PBE gives a two-dimensional (2D) nanosheet of Bi$_2$Te$_2$S an E$_{mix}$ (reference: Bi$_2$Te$_3$ and Bi$_2$S$_3$ sheets of the same type) of 30.63 meV per atom.
PBE+D3(BJ) gives a sheet of Bi4TeS5 (remark: doubtful: it includes the strain energy of another functional's geometry) an E$_{mix}$ (reference: Bi$_2$Te$_3$ and Bi$_2$S$_3$ sheets of the same type) of 47.65 meV per atom.